Simulation summary

When gaseous SeMePh⁻ (doublet, in loosely held pieces, anion of: methyl(phenyl)selenium) is calculated with ωB97X-D3(BJ) (remark: the ion is at best metastable), the minimum internuclear distance r<sub>min</sub>(Se–C) is 1.888 angstrom.